DFT results

LDA run on Ru1 Si1 V1 (No. 216), in the unit cell of VCoSi finished: theoretical band gap = 0.00 eV